First-principles data

AlSi12C12NH in P-3m1 | HSE06 | calculated minimum direct band gap 2.94 eV
orthorhombic Li4 Mg1 O3 in Pbcn, orthorhombic | HSE06 | calculated minimum direct band gap 6.07 eV | crystal density 2.25 g/cm3 | formation energy with respect to competing phases 42 meV per atom
triclinic Nb4 O11 in P1, triclinic | HSE06 | calculated minimum direct band gap 3.48 eV | calculated fundamental gap including spin–orbit effects 3.31 eV
gamma-lithium orthothiophosphate | HSE06 | calculated minimum direct band gap 3.95 eV | crystal density 1.90 g/cm3 | formation energy with respect to competing phases 12 meV per atom
triclinic Au1 Bi4 Mo2 O16 Re1 in P1, triclinic | HSE06 | calculated minimum direct band gap 1.78 eV
SrBe2P2 in P-3m1 | HSE06 | calculated minimum direct band gap 1.78 eV | calculated fundamental gap including spin–orbit effects 1.21 eV
Lu6Mg3O2N2Se6F2 in P-1 | HSE06 | calculated minimum direct band gap 3.28 eV
AcOF in R-3m | HSE06 | calculated minimum direct band gap 5.88 eV | calculated fundamental gap including spin–orbit effects 5.27 eV
cubic gadolinium digermanate (Gd2Ge2O7) in Fd-3m, cubic | HSE06 | calculated minimum direct band gap 5.07 eV | calculated fundamental gap including spin–orbit effects 4.74 eV | crystal density 7.61 g/cm3 | formation energy with respect to competing phases 35 meV per atom [lab value: Gd2Ge2O7 (phase not stated): density 6.7 g/cm³]
monoclinic O12 Sc5 W2 in C2/m, monoclinic | PBE0 | calculated minimum direct band gap 2.35 eV | crystal density 5.99 g/cm3
orthorhombic Cd1 Cs1 P1 in Cmcm, orthorhombic | HSE06 | calculated minimum direct band gap 1.69 eV
ilmenite sodium metaantimonate in R-3, rhombohedral | HSE06 | calculated minimum direct band gap 4.94 eV | calculated fundamental gap including spin–orbit effects 4.76 eV | crystal density 4.90 g/cm3 | formation energy with respect to competing phases -102 meV per atom [lab value: band gap 3.6 eV (ilmenite), density 4.82 g/cm³ (brizziite, specific gravity)]
triclinic As4 Mn1 O7 in P1, triclinic | r2SCAN+U | calculated minimum direct band gap 3.97 eV | calculated fundamental gap including spin–orbit effects 3.95 eV
orthorhombic Ba1 Cu4 Se3 in Cmcm, orthorhombic | HSE06 | calculated minimum direct band gap 0.89 eV | calculated fundamental gap including spin–orbit effects 0.67 eV
rhombohedral In4 O8 Ti1 in R3, rhombohedral | HSE06 | calculated minimum direct band gap 3.50 eV | calculated fundamental gap including spin–orbit effects 3.42 eV
tolbachite (cupric chloride) | HSE06+D3 | calculated minimum direct band gap 2.89 eV | crystal density 3.52 g/cm3 | formation energy with respect to competing phases -190 meV per atom [lab value: density 3.386 g/cm³ (anhydrous)]